DFT results

Mo(N(CH3)2) adsorbed on Si-terminated Mo3Si(110) precovered with 14.8 Si per nm², 1.35 nm² cell; rev-vdW-DF2 (remark: the layer has a lower arrangement that the search missed); shortest Mo–Si bond length between adsorbate and surface: 2.40 Å; d$_{min}$(Mo_ads-Mo_surf): 3.26 Å; Mo-N bond length of the adsorbed species: 1.96 Å; max. C-N bond length (adsorbate): 1.46 Å